Calculated properties

A15 Mo3Ge (#223), Au_Mo, 1-in-24 replacement by HSE06 → substitution energy E_sub 2.90 eV